formula	symmetry	system	theory	hole mass (harmonic mean over directions) [m_e]	mean in-plane stress, positive in tension [GPa]
SiGe3N4O2	P1	+4.5% biaxial strain in the (001) plane, other dimensions held	DFT (PBEsol)	3.827	11.17